Computed values

## Sc₃CoAl₃Si₂ (P6̄2m)
optB88-vdW results
theoretical Eg: 0.00 eV

## GaIn₄P₂As₃ (Imm2), biaxial ε∥ = +2%, (001) plane
HISS results
theoretical Eg: 1.14 eV

## RhB (I4/mmm)
AM05 results
theoretical Eg: 0.00 eV

## Si₅C (I4̄m2), biaxial ε∥ = +2.25%, (001) plane
r2SCAN results
theoretical Eg: 0.00 eV

## ScHfRuCo (F4̄3m)
r2SCAN+rVV10 results
theoretical Eg: 0.00 eV

## Rh₂AgIn (P4/mmm), with the lattice vectors of Rh₂ZnIn
HSE03 results
theoretical Eg: 0.00 eV

## Rb₂Ag₂SeTe (P6̄m2)
ωB97X results
theoretical Eg: 4.77 eV

## Ca₂LaBiO₆ (C2/m), with the lattice vectors of Ca₂LaNbO₆
r2SCAN results
theoretical Eg: 2.37 eV

## PbYAgS₂Se (Cmcm), with the lattice vectors of BaYAgS₂Se
HSE06 results
theoretical Eg: 1.94 eV

## CsLaIn₂I₆ (R3), biaxial ε∥ = +0.8%, (0001) plane
HSE03 results
theoretical Eg: 2.86 eV

## ZrTaW₂Si₂ (Fmm2)
WC results
theoretical Eg: 0.00 eV

## Ga3AlBP5 (R3m), -2.25% uniaxial strain along [11-20], other dimensions held
r2SCANh results
theoretical Eg: 1.56 eV

## Ta₄Cu₂Ni (Cmmm)
HSEsol results
theoretical Eg: 0.00 eV

## Nb6PdPt (Pm-3)
PBEsol results
theoretical Eg: 0.00 eV

## LaGeNO₂ (Imma)
HSE06 results
theoretical Eg: 2.24 eV

## IrGaGe (F4̄3m)
HSE06 results
theoretical Eg: 0.00 eV